HfO2(-111) (monoclinic, hydroxylated, terminal OH 2.3/nm², bridging OH 2.3/nm²), band of the symmetric C-H stretch of CH2 bonded to two C (one mode per cell) at the reacting site after the step O-H* + Ru(EtCp)(dmpd) → O-Ru(EtCp)* + Hdmpd (dmpd = 2,4-dimethylpentadienyl), 1.3 nm² cell | PBEsol (remark: not checked against measurements; the product may have lower forms) | IR band intensity per simulation cell (electric field along the surface normal): 14 km/mol
CH3CH(CH3)OH adsorbed on Si/Ti-terminated Ti5Si3(0001) | RPBE//rev-vdW-DF2 (remark: the same calculation in rev-vdW-DF2 missed its lab check on binding energies; the program warned about an electronic state) | harmonic Gibbs free energy of adsorption at 10 Pa and 200 °C: 0.75 eV | harmonic Gibbs free energy of adsorption at 10 Pa and 300 °C: 1.00 eV | harmonic Gibbs free energy of adsorption at 10 Pa and 400 °C: 1.24 eV
surface reaction SiCl4_ads → SiCl3_ads + Cl_ads on single-crystal Ni(111) | harmonic transition-state theory on optB88-vdW//rev-vdW-DF2 (remark: the same calculation in rev-vdW-DF2 missed its lab check on barriers) | base-10 logarithm of the forward reaction rate constant in s⁻¹ at 200 °C: 8.2 | base-10 logarithm of the forward reaction rate constant in s⁻¹ at 300 °C: 8.9 | base-10 logarithm of the forward reaction rate constant in s⁻¹ at 400 °C: 9.5 | common logarithm of the rate constant of the back reaction in s⁻¹ per site, at 300 °C and unit coverages: -3.8 | reactive sticking coefficient at 300 °C (log10): -2.1
Ta_S point defect in suspended monolayer 2H-MoS2 | HSE06 (remark: such sites, shapes and spins missed their lab check) | M_tot (spin only, q = +1): 0.0 μB | nearest-neighbour Ta–Mo distance in charge state +1: 2.54 Å | Bader charge of the Ta atom in charge state +1: 1.13 e | M_tot (spin only, q = 0): 1 μB | nearest-neighbour Ta–Mo distance in charge state 0: 2.59 Å | Bader charge of the Ta atom in charge state 0: 1.02 e